formula & symmetry & functional & result \\
\hline
Ga$_4$Pd$_3$Y$_2$ & Pbcn, No. 60 & r²SCAN & total magnetic moment per atom 0.00 μ_B/atom \\
MnMoHf & Imma, No. 74 & r²SCAN & volume 16.5 Å^3/atom \\
Ir2NbAl & P4/mmm & r²SCAN & elongation of the crystal's equilibrium form 1; flatness of the equilibrium crystal shape 1.07; area-weighted mean surface energy from the Wulff construction 2.66 J m⁻²; nanoparticle formation energy (size 5 nm) -0.569 eV/atom; sphericity of the Wulff shape 0.96 \\
TlNaO$_2$ & R$\bar{3}$m, No. 166 & r2SCAN+rVV10 & total magnetic moment per atom 0.00 μ_B/atom \\
Sc4SbTe3 & R-3m & r2SCAN+rVV10 & total magnetic moment per atom 0.00 μ_B/atom \\
Ho2O2Te & I4/mmm & HSE06+D3 & volume 17.9 Å^3/atom \\
USbAs (001) surface & P4/nmm, No. 129 & r²SCAN & r²SCAN adsorption energy of CO -0.92 eV \\
PbBi2Se4 & R-3m & vdW-DF-cx & total magnetic moment per atom 0.00 μ_B/atom \\
Hf$_4$O (201) surface & P2/m, No. 10 & r2SCAN+rVV10 & γ$_{surf}$ 2.20 J m⁻² \\
Zn2SeS & P-4m2 & HSE06 & calculated electronic band gap 2.82 eV \\
Pd$_3$S & Cmcm, No. 63 & r2SCAN+rVV10 & volume 15.5 Å^3/atom \\
Pd$_5$MgTe (112) surface & P4/mmm, No. 123 & r²SCAN & WF 4.65 eV \\